First-principles data

amorphous Si44O66 (SiOₓ, x = 1.5), reaction Si-Si + H2 → Si-H + H-Si of one molecule with one Si-Si bond, at one 2.36 Å bond picked for a low transition state and for a low product, with the attacked Si bonded to 2 O and 2 Si, and the leaving Si to 2 O and 2 Si at angles of 100°, 101° and 108° to the bond, with the molecule beside it, before it reacts by r2SCAN+rVV10 (remark: the glass is a bond-switching model) => QTAIM charge of the attacked Si center 1.55 e, net Bader charge on the departing Si 1.63 e, Bader charge q of the attacking H from the incoming molecule -0.05 e, QTAIM charge of the transferred H atom 0.05 e
hydrogenated amorphous silicon carbide (SiC:H) with 42% H (modelled as Si40C44H60), reaction Si-H + H2S → Si-SH + H2 of one molecule with one Si-H bond, at one 1.48 Å bond picked as typical, with the attacked Si bonded to 1 H, 1 C and 2 Si, and the leaving H to 1 Si, before the molecule comes by r2SCAN+rVV10 (remark: the glass is a bond-switching model) => QTAIM charge of the attacked Si center 1.09 e, net Bader charge on the departing H -0.66 e
borosilicate glass with a 4:15 molar ratio of boron to silicon (model composition Si30B8O72), reaction Si-O + H2 → Si-H + H-O of one molecule with one Si-O bond, at one 1.63 Å bond picked for a low transition state and for a low product, with the attacked Si bonded to 4 O, and the leaving O to 1 B and 1 Si at an angle of 137° to the bond, before the molecule comes by r2SCAN+rVV10 (remark: the glass is a bond-switching model) => QTAIM charge of the attacked Si center 3.27 e, net Bader charge on the departing O -1.62 e